Calculated properties

tetragonal Ge2Si (space group I-4m2), +2% biaxial strain parallel to (110), zero out-of-plane strain by PBEsol -> theoretical band gap 0.3 eV
cubic Li3Bi (space group Fm-3m), uniaxial strain ∥ [111]: -1.5% by PBEsol -> volume 18 Å3/atom
monoclinic W2Mo2S7Se (space group Pm) by MS2 -> reciprocal of the direction-averaged inverse hole effective mass 0.765 m₀
Sr2NBr (space group R-3m), on the lattice of Sr2NCl by PBE -> lowest optical phonon frequency at Γ (imaginary shown as negative) 91.63 cm⁻¹, mean clamped-ion dielectric constant 5.098, directionally averaged long-wavelength refractive index 2.258
CaF2 (space group P4/mmm) by r²SCAN (remark: doubtful: it includes the strain energy of another functional's geometry) -> enthalpy of formation -4.0 eV per atom; vs experiment: CaF2 (Fm-3m): formation enthalpy = -1228 kJ/mol (298 K)
orthorhombic TaV7N8 (space group Fmm2) by PET-OMat-S (machine-learned potential) -> lowest optical phonon frequency at Γ (imaginary shown as negative) 222.4 cm⁻¹
Al3PAs2 (space group Imm2), -1% uniaxial strain along [010] by HSE06@PBE -> theoretical band gap 2.0 eV
tetragonal HgZnAl6 (space group P4/mmm) by PET-OMat-S (machine-learned potential) -> volume 17 Å3/atom
cubic Au2Pb (space group Fd-3m), +1.6% biaxial strain parallel to (001), zero out-of-plane strain by EAM (force field) -> lowest optical phonon frequency at Γ (imaginary shown as negative) 41.36 cm⁻¹
Sr2ZrPbO6 (space group P4/m) by PBEsol -> volume 14 Å3/atom
rhombohedral LaAgO2 (space group R-3m), uniaxial strain ∥ [0001]: -1% by PET-OMAD-S (machine-learned potential) -> lowest optical phonon frequency at Γ (imaginary shown as negative) 90.58 cm⁻¹
hexagonal Sc2CuSnN4 (space group P-6m2) by PBE -> volume 14 Å3/atom
WC-type TaN by PET-OMat-S (machine-learned potential) (remark: without LO-TO splitting) -> top zone-centre optical mode 529 cm⁻¹
rhombohedral Li2TaAsO6 (space group R-3) by PBEsol -> volume 10 Å3/atom
hexagonal NbW3S8 (space group P-6m2), under an applied pressure of 0.5 GPa by optB88-vdW (remark: doubtful) -> near-Fermi-level density of states (DOS, window half-width ≈ 0.4 eV) 0.188 states/eV per atom
tetragonal Na6BiAs (space group P4/mmm) by PBE -> unit-cell parameter a 5.242 Å, c lattice constant 7.511 Å, theoretical density 3.394 g cm⁻³, mean nearest-neighbour distance 3.194 Å
Cd2AsBr, 2D sheet, +1.6% in-plane uniaxial strain perpendicular to the shortest lattice vector by r²SCAN (remark: doubtful: the result may owe much to the strain of another method's geometry) -> ionisation energy 4.5 eV
tetragonal Sr2TiRuO6 (space group I4/m) by PBEsol -> unit-cell parameter a 5.502 Å, c lattice constant 7.788 Å, theoretical density 5.920 g cm⁻³, mean nearest-neighbour distance 2.092 Å
trigonal MgAl2CGe (space group P3m1) by PET-OMAD-S (machine-learned potential) -> bulk modulus 89 GPa
monoclinic SnGe3TeSe3 (space group Pm), biaxial ε∥ = +0.8%, (001) plane by rVV10 -> maximum first-shell bond length around tellurium 2.862 Å
tetragonal MgLa2O4 (space group I4/mmm) by r²SCAN -> unit-cell parameter a 3.888 Å, c lattice constant 12.52 Å, theoretical density 6.424 g cm⁻³, mean nearest-neighbour distance 2.132 Å
hexagonal NdAuCd (space group P63/mmc) by PBEsol -> volume 23 Å3/atom
cubic ScTe (space group Fm-3m) by LDA -> c44 17.67 GPa
wurtzite CuCl (space group P63mc) by PBEsol -> bulk modulus 62 GPa; vs experiment: CuCl (zincblende, F-43m): bulk modulus = 39.33 GPa (single crystal, adiabatic, ultrasonic pulse)
TlCdVF6 (space group P42nm) by r²SCAN -> largest local spin magnetic moment μ_spin 1.860 μ_B
trigonal SnTiS4 (space group P3m1) by r²SCAN -> reciprocal of the direction-averaged inverse hole effective mass 0.283 m₀
zincite (ZnO), uniaxial strain ∥ [1-100]: +1% by Tersoff (force field) -> energy relative to the unstrained structure 0.461 meV/atom, σ_uniaxial (tensile > 0) 1.202 GPa
rhombohedral CdZn6Se2Te5 (space group R3m) by PBE -> theoretical density 5.375 g cm⁻³, mean nearest-neighbour distance 2.610 Å, unit-cell parameter a 4.326 Å, c lattice constant 74.37 Å, average Zn-site bond length (4 nearest neighbors) 2.631 Å
rhombohedral Li7SbO6 (space group R3) by PBEsol -> enthalpy of formation -1.9 eV per atom
trigonal B3NP2 (space group P3m1) by HSE06@PBE -> theoretical smallest direct gap 1.437 eV
tetragonal Cu2GaAlS4 (space group I-4), biaxial ε∥ = +0.75%, (001) plane by PBE -> unit-cell parameter a 5.413 Å, c lattice constant 10.53 Å, theoretical density 3.789 g cm⁻³, mean nearest-neighbour distance 2.307 Å, minimum distance from S to its nearest neighbors 2.291 Å, maximum first-shell bond length around sulfur 2.338 Å
cubic HfO2 by RPBE (remark: doubtful: it includes the strain energy of another functional's geometry) -> enthalpy of formation -3.3 eV per atom; vs experiment: HfO2 (monoclinic, P21/c): formation enthalpy = -1144.7 kJ/mol (298 K)